Computed values

| compound | space group | functional | result |
|---|---|---|---|
| Al$_{3}$NiPt$_{2}$ | Fmmm | LAK | density of states within about 0.4 eV of the Fermi energy 0.573 states/eV per atom; energy relative to the P$\bar{4}$m2 ordering 28.69 meV/atom |
| Tl$_{3}$Pu | Pm$\bar{3}$m | DFT-LDA | density of states within about 0.4 eV of the Fermi energy 1.740 states/eV per atom; maximum site-projected spin moment 5.265 μ_B |